First-principles data

[DFT-PBEsol] RhCuAl4 in P4/mmm, No. 123, at 5 GPa: cell volume per atom = 15.8 Å³/atom
[DFT-PBE] HgSiN2 in P3m1, at 7.5 GPa: theoretical energy band gap = 0.00 eV